The reaction Al(C2H5)* + 2 F* → Al vacancy + AlF2(C2H5)(g) at a top Al atom (originally bonded to 5 F) on α-AlF3(11-20) (1.39 nm² cell) was studied in r2SCAN+rVV10 (remark: not checked against measurements), where its desorption energy of the etch product equals 4.26 eV.